Simulation summary

| compound | symmetry | system | method | average volume per atom [Å³ per atom] |
|---|---|---|---|---|
| Hf₂Ir₂Co₂InGa | #115 | P4̄m2 chemical order, 67% hetero-pairs | DFT-PBEsol | 15.1 |
| Co₃PtGe₄ | #12 | - | DFT (r2SCAN) | 13.8 |